We ran PBEsol ΔSCF on r²SCAN geometries on C substituting for O in magnesium oxide (charge -2, atom: O with 6 Mg at 2.02 to 2.19 Å, 3.1 Å from the defect) (remark: such values missed their lab check) and found that its core-level O 1s binding-energy shift (relative to the perfect crystal) is -1.11 eV.
We ran r²SCAN+rVV10 on one CO molecule in non-crystalline SiOCN with 11 atom % H (represented by Si₄₀O₄₀N₁₈C₁₀H₁₄) (at one cell's bottleneck, in a ring of 7 Si, 2 N and 5 O atoms, centred 1.76 Å from the nearest atom of the undisturbed glass, closest contact C to O 2.35 Å) (remark: the glass is a bond-switching model; for the intact gas, which may also react with the glass) and found that its length of the hop over the barrier is 8.5 Å, its largest net move of an atom of the glass in the hop over the barrier is 0.1 Å, its barrier of that single hop from its shallower side (at coarser settings) is 2.22 eV and its barrier of that single hop from its deeper side (at coarser settings) is 2.22 eV.
We ran binary-encounter-Bethe (BEB) theory on Hartree-Fock orbitals with an ωB97M-V threshold on gaseous PH2(SH) (name: (sulfanyl)phosphine) (remark: not checked against measurements) and found that its peak total electron-impact ionization cross section is 8.58 Å² and its electron energy at the peak of the ionization cross section is 60 eV.
When a Si atom (in C3H9Si; bonded to 3 C, and to O of the surface) of reacted SiHMe3 (split into C3H9Si (on O) and H (on Mo)) on Mo(110) slab with a p(2×1) array of O adatoms in threefold-coordinated hollows (½ monolayer) (coverage 0.89 per nm²) is calculated with r²SCAN on r²SCAN+rVV10 geometries (remark: other products may be lower), the Bader charge of Si (ground state) is 2.88 e, the Bader charge of Si (with the core hole, counting its charge) is 2.20 e and the adsorbate's gain of Bader electrons with the core hole (which overstates the charge transfer) is 0.37.